perovskite BaTiO$_{3}$ with 3 Ti replaced by Zr in a supercell of 8 formula units, one quasi-random cell, stress-free, space group Cm, pseudocubic axes a ≤ b ≤ c by PBEsol on r2SCAN+rVV10 geometries (remark: this method missed its lab check) => optical permittivity along a 5.49, optical permittivity along b 5.35, optical permittivity along c 5.35
ε1-copper germanide, r2SCAN structure, axes a < c < b by hybrid DFT (HSE06) => ballistic conductance per area (across the (111) plane) 0.794 ×10¹⁵ S/m²
the aqueous conversion of [Ce(SO4)(OH)(H2O)6] (square antiprismatic, doublet, ligand bound by 1 sulfuryl O) to [Ce(SO4)(OH)(H2O)4] (pentagonal bipyramidal, doublet, ligand bound by 2 sulfuryl O), balanced by liquid water; ligand, in any protonation state: sulfate by ωB97M-V/SMD//B3LYP-D4 with 12 explicit outer waters and a learned potential's vibrations (remark: not checked against measurements; unsure by about 10 kJ/mol) => standard Gibbs energy change at 25 °C 12.0 kJ/mol
amorphous SiO2 with 4.1 OH per nm², ethanol adsorbed, 1.45 nm² cell by r2SCAN+rVV10 (remark: one patch of a glass that a learned potential made; the slab has a lower form) => shortest distance from the molecule's O to the surface's H 1.59 Å, shortest distance from the molecule's H to the surface's O 1.91 Å, net Bader charge of the adsorbed molecule 0.04 e
reaction Ti(N(CH3)2)4(g) + Si2H6(g) → TiSi2(s) + 4 CH3NCH2(g) + 5 H2(g) by rev-vdW-DF2 (remark: this method missed its lab check, putting depositions too far uphill) => electronic reaction energy 4.43 eV, reaction free energy with each gas at 1 bar (200 °C) -0.61 eV, reaction free energy with each gas at 1 bar (300 °C) -1.50 eV, reaction free energy with each gas at 1 bar (400 °C) -2.40 eV
reaction Co(CH3C(O)CHC(CH2)O)(acac)* → Co(acac)* + CH3C(O)CHC(CH2)O* on Al/Co-terminated CoAl(110), acac: acetylacetonate by RPBE//rev-vdW-DF2 (remark: this method puts whole depositions too far uphill; the program warned about an electronic state) => reaction energy (each species adsorbed separately) -0.25 eV
Mn solute at the CSL-matched Cu(111)‖W(110) interface, one solute atom per 1.11 nm², matched at 10:8 surface cells, rotated by 5.3°, W strained by -0.3% and -2.3% by RPBE (remark: the same calculation in r2SCAN missed its lab check; an idealized interface, with no sites tried inside the W; the conductor would break within itself first) => Rice-Wang change in the work of separation per solute atom (negative if embrittling) (solute on the Cu fracture surface) 0.28 eV
alpha-AlF$_{3}$ (01-12) slab with one surplus AlF$_{3}$ formula unit on the surface, reaction Al(SCH3)2* + F* → AlF(SCH3)2(g) at the added Al atom (originally bonded to 5 F), 1.92 nm² cell by RPBE//r2SCAN+rVV10 (remark: not checked against measurements) => desorption energy of the etch product 1.64 eV